{"formula": "diffusion of the pair of substitutional Ag and a vacancy on Si sites along the (112)[1-10] symmetric tilt grain boundary in C11b WSi2", "xc": "RPBE", "remark": "not checked against measurements", "Em along [11-1] [eV]": 3.04}
{"formula": "zinc-blende InP", "sg": "F-43m", "case": "Cu on In's site, net spin 1 μB at charge -1 and 0 μB at charge -2", "xc": "DD-r2SCAN", "remark": "such values missed their lab check", "vertical emission energy for radiative electron capture at charge state -1 [eV]": 0.61, "Franck-Condon photoionization energy for electron release from charge -2 [eV]": 0.85, "Eem for hole capture at q = -2 (vertical, if radiative) [eV]": 0.63, "vertical optical ionization energy, hole to the valence band, initial charge state -1 [eV]": 0.87}
{"formula": "otherwise H-covered Si(110)", "case": "reaction Ge2H5* + H* → GeH2* + GeH4(g) (elimination from an adsorbed fragment; the group's GeH3 leaves with the other site's H, and its Ge atom bonds to that site) at two bonded surface atoms (Si-Ge2H5 and Si-H), 1.25 nm² cell", "xc": "RPBE//r2SCAN+rVV10", "remark": "not checked against measurements; a higher saddle may lie on the way; the saddle covers only part of the step", "reaction barrier [eV]": 2.66, "reverse barrier height measured from the adsorbed product state [eV]": 1.18}
{"formula": "zinc at the coincidence-lattice interface between Cu(111) and the N-terminated (000-1) face of wurtzite-structure AlN", "case": "substituting for Cu 0.8 Å from the interface plane, one solute atom per 0.72 nm², matched at 13:9 surface cells, rotated by 13.9°, AlN strained by -2.2% and -2.2%", "xc": "r²SCAN", "remark": "not checked against measurements; an idealized interface, with no sites tried inside the AlN; the cell's two interfaces act on each other across the thin layer", "impurity segregation energy with respect to the substitutional position in bulk Cu (negative = attractive) [eV]": -0.45}
{"formula": "amorphous In-Ga-Zn-O (In:Ga:Zn = 5:1:6)", "case": "O atom (bonded to 1 In, 1 Ga and 1 Zn; 3.25 Å from the defect) at two interstitial H from a split H2 (charge 0; as one H on metal and a hydroxyl; the metals nearest to either H are Zn at 1.7 Å, Zn at 1.8 Å, In at 2.7 Å, Zn at 2.7 Å and Zn at 2.7 Å)", "xc": "r²SCAN", "remark": "not checked against measurements; a learned potential made the glass; with the core hole its sign may differ", "initial-state O 1s core-level binding energy shift relative to the O average in the defect-free film [eV]": -0.42, "change in the atom's initial-state O 1s binding energy on introducing the defect [eV]": 0.09}
{"formula": "TaC", "sg": "#225", "case": "in tension along [111], other stresses relaxed", "xc": "r²SCAN", "remark": "not checked against measurements; in r2SCAN an instability sets in before the peak", "engineering strain corresponding to the ideal tensile strength [%]": 30}
{"formula": "undercoordinated As with two Ga neighbours and one As neighbour near the Al2O3/GaAs(001) interface with an As-terminated GaAs", "case": "1.2 Å into the GaAs from interface 1, the upper As-terminated (001) face of GaAs against Al2O3, total charge 0, reaction: As• + HF → As-F + H", "xc": "r²SCAN", "remark": "one path at one site in one model; the released atom ends up bonded, not free; an end point may not be fully relaxed; more than one step, with one saddle converged; the path dips below its start; only H's modes are counted; not checked against measurements", "zero-point energy of the transition state minus that of the reactant state, with hydrogen [eV]": -0.211, "ΔE_ZPE‡ (forward, D) [eV]": -0.150, "ΔE_ZPE,rev (H) [eV]": -0.078, "ΔE_ZPE,rev (D) [eV]": -0.055, "reaction ZPE change, products minus reactants, with ¹H [eV]": -0.134, "change in reaction energy due to zero-point energy, deuterated [eV]": -0.094}
{"formula": "TiTaN2", "sg": "#141", "case": "vacancy-mediated Ga diffusion on the N sublattice, an ordered alloy", "xc": "RPBE on r2SCAN geometries", "remark": "the same calculation in r2SCAN missed its lab check; diffusion in real samples may be far faster", "activation energy of diffusion with equilibrium vacancies, referenced to N2 [eV]": 3.51}